Compound, System, Method, Remark, Result
the gas-phase reaction SbCl3(thf) → SbCl3 + THF, thf: tetrahydrofuran, ωB97M-V//PBE0-D3(BJ), not checked against measurements; a ligand is only loosely held, "enthalpy of bond dissociation at 298 K 42.8 kJ mol⁻¹; ΔrG (298 K, 1 bar) -3 kJ mol⁻¹; ΔrG (500 K, 1 bar) -37 kJ mol⁻¹; ΔrG (700 K, 1 bar) -71 kJ mol⁻¹"
gas-phase reaction SnCl3I → SnCl3 + I, -, r2SCAN-D4//PBE0-D3(BJ), -, enthalpy of bond dissociation at 298 K 225.1 kJ mol⁻¹
gas-phase reaction TiBr → Ti + Br, -, ωB97M(2)//PBE0-D3(BJ), a ground state's spin is unsure, enthalpy of bond dissociation at 298 K 355.4 kJ mol⁻¹
gas-phase reaction BiH2(SMe) → BiH2 + SMe, -, ωB97M-V//PBE0-D3(BJ), not checked against measurements, "enthalpy of bond dissociation at 298 K 203.7 kJ mol⁻¹; ΔrG (298 K, 1 bar) 158 kJ mol⁻¹; ΔrG (500 K, 1 bar) 127 kJ mol⁻¹; ΔrG (700 K, 1 bar) 97 kJ mol⁻¹"
gas-phase reaction AlMeF2 → AlF2 + Me, -, CCSD(T)//PBE0-D3(BJ), not checked against measurements, enthalpy of bond dissociation at 298 K 353.9 kJ mol⁻¹
gas-phase reaction SiF3(acac) → SiF2(acac) + F, acac: acetylacetonato, CCSD(T)//PBE0-D3(BJ), -, enthalpy of bond dissociation at 298 K 484.6 kJ mol⁻¹
gas-phase reaction AlMe2(acac) → AlMe(acac) + Me, acac: acetylacetonato, ωB97M-V//PBE0-D3(BJ), not checked against measurements, "enthalpy of bond dissociation at 298 K 381.8 kJ mol⁻¹; ΔrG (298 K, 1 bar) 334 kJ mol⁻¹; ΔrG (500 K, 1 bar) 300 kJ mol⁻¹; ΔrG (700 K, 1 bar) 267 kJ mol⁻¹"
the gas-phase reaction AgBr → Ag + Br, -, ωB97M-V//PBE0-D3(BJ), -, "enthalpy of bond dissociation at 298 K 279.6 kJ mol⁻¹; ΔrG (298 K, 1 bar) 253 kJ mol⁻¹; ΔrG (500 K, 1 bar) 234 kJ mol⁻¹; ΔrG (700 K, 1 bar) 215 kJ mol⁻¹"